Computed values

Within r²SCAN, In2Ta3S6 in #155 is found to have a cell volume per atom of 22 A^3/atom.
stannite-type CuZn2GaSe4 (temperature: 300, grain: 20, mass of: Se, mass: 127.6) was studied in Boltzmann equation in the hybrid HSE06, with Se's mass set to 127.6, where its HSE06 Boltzmann-transport mean phonon thermal conductivity at room temperature with mass substitution on one element equals 10.09 W/(m K), its maximum directional κ_lat at room temperature from the phonon BTE with HSE06 force constants and an artificial mass for one element equals 10.89 W/(m K), its lattice thermal conductivity along the least conductive direction at room temperature (BTE, HSE06, atomic mass of one element changed) equals 9.68 W/(m K), its lattice thermal conductivity anisotropy ratio κ_max/κ_min at room temperature (BTE, HSE06, one element's mass changed) equals 1.13, its mean lattice thermal conductivity κ_l at room temperature from HSE06 Boltzmann transport, with all elements monoisotopic and one assigned a different mass equals 10.33 W/(m K) and its HSE06-BTE average phonon linewidth normalized by frequency at room temperature with mass substitution on one element equals 1.16 %.
Y3MgN in #221 (temperature: 300) was studied in self-consistent phonons (a learned potential corrected by r²SCAN, on DFT's structure as the potential relaxed it when warm), where its static ω_min in the supercell (SCPH, r2SCAN-corrected ML potential, T = 300 K) equals 16 cm^-1, its lowest static phonon frequency among unit-cell-doubling modes at room temperature from SCPH using an r²SCAN-corrected interatomic potential equals 16 cm^-1, its static frequency of the lowest Γ-point optical phonon at room temperature from SCPH with an r2SCAN-corrected potential equals 119 cm^-1, its lattice anharmonicity σ for thermal plus zero-point displacements at room temperature by SCPH with an r2SCAN-corrected machine-learning force field equals 0.20, its SCPH atomic volume at room temperature using an r2SCAN-corrected potential equals 23.46 A^3/atom and its vibrational free energy F_vib at room temperature (SCPH, r²SCAN-corrected ML potential) equals -14.3 meV/atom.
Suzuki-type Li6MgBr8 in Fm-3m was studied in r²SCAN, where its total magnetic moment per atom equals 0.0 μ_B/atom.
Within r²SCAN, orthorhombic chrome carbide is found to have an E_form of 0.0 eV/atom. Experiment gives it a formation enthalpy of -21.01 kcal/mol (orthorhombic).
delta-titanium nitride was studied in r²SCAN, where its phonon-limited resistivity along the most conductive direction at room temperature equals 16.33 μΩ·cm.
ordered Ba0.5Sr0.5Fe2O4 in #162 was studied in r²SCANh, where its E_form equals -2.3 eV/atom.
Y2InS in P63/mmc was studied in r²SCAN, where its total magnetic moment per atom equals 0.0 μ_B/atom.
MnNi2As(111) surface in #225 was studied in r²SCAN, where its electron work function equals 4.3 eV.
Within r²SCAN+rVV10, K3V5O14 in P31m is found to have an E_form of -2.6 eV/atom.
Within G0W0@r²SCAN, MgPd2 in #63 is found to have a τ_e at 2 eV (G₀W₀) of 8.8 fs, a λ_IMFP of electrons at an energy of 2 eV (G0W0) of 9.5 nm, a λ_IMFP of electrons at an energy of 5 eV (G0W0) of 1.88 nm, a τ_h at 2 eV (G₀W₀) of 3.9 fs and a G0W0 hole inelastic mean free path at 2 eV of 0.8 nm.
Within r²SCAN, MnSn2O6 in #60 is found to have a theoretical Kane energy parameter of the lowest vertical band-to-band transition of 0.00 eV.